Calculated properties

formula, space group, system, functional, remark, result
ZrWC2, "P3, #143", "hafnium on the zirconium site (Hf_Zr) (6-fold site), substitution level 1/9", GGA-PBEsol, -, DOS within ~0.4 eV of E_F 0.413 states/eV per atom
ordered Ge0.5Si2.5N4, "I-4, #82", "neutral silicon vacancy defect (Vac_Si) (site 1 of 2), 28 atoms per supercell", PBEsol+D3, -, M_tot per cell 4 μB; max. atomic spin moment m_s 0.262 μB
CoRuP2, "P2_1/m, #11", "(001) face, d_slab = 17.3 Å", GGA-PBEsol, -, workfunction 5.2 eV
Ni6Zn2Ge, "P-62m, #189", "neutral oxygen interstitial defect (O_i), 27 atoms per supercell", r²SCAN, -, DOS within ~0.4 eV of E_F 0.781 states/eV per atom
SnPt7Al4, "Cm, #8", dopants on mutually distant sites, r²SCAN, doubtful: the reference from which the result counts may be unsound, defect–defect interaction energy (negative if attractive) 1.064 eV
TiF (titanium(I) fluoride), -, "oxygen on the fluorine site (O_F) in a sheet, substitution level 1/18", r2SCAN+SOC, doubtful, workfunction 4.5 eV
SrCuBi, "R3m, #160", "(11-20) face, d_slab = 9.1 Å", r²SCAN, -, calculated VBM–CBM gap 0.3 eV
LuZn12, "C2/m, #12", "gallium on the zinc site (Ga_Zn) (10-fold site), substitution level 1/24", N12, doubtful: it includes the strain energy of another functional's geometry, energy of substitution 0.0 eV
Ba2CoB2O6, "C2/m, #12", -, HSE, not the ground state, enthalpy of formation -2.6 eV per atom
Li9Sb2As, "Immm, #71", -, HSE, doubtful: it includes the strain energy of another functional's geometry, "E_mix (ref. Li3Sb and Li3As, both Fm-3m) 5.247 meV atom⁻¹"
Ba2Sr4MgIn, "P4mm, #99", -, r2SCAN+SOC, doubtful: it includes the strain energy of another functional's geometry, "E_mix (ref. BaSr2Mg and BaSr2In, both P4mm) -5.047 meV atom⁻¹"
TiMo2TaS8, "P-6m2, #187", "rhenium on the molybdenum site (Re_Mo), substitution level 1/6", rVV10, -, DOS within ~0.4 eV of E_F 0.407 states/eV per atom; spin polarization near the Fermi level -3.80 %; max. atomic spin moment m_s 0.087 μB
Pt4NiAg, P4/mmm, -, DFT-LDA, doubtful: it includes the strain energy of another functional's geometry, enthalpy of formation 0.0 eV per atom
La3Au2Ag3, "P-62m, #189", -, GGA-PBEsol, -, compression modulus 73 GPa
HfTiMoSi6, "P2, #3", "neutral antisite silicon on the titanium sublattice (Si_Ti), 36-atom supercell, referenced to the pure elements", r²SCAN, -, formation enthalpy 4.7 eV
enargite (Cu3AsS4), -, "molybdenum on the arsenic site (Mo_As), substitution level 1/4", DFT-LDA, doubtful: it includes the strain energy of another functional's geometry, energy of substitution -1.2 eV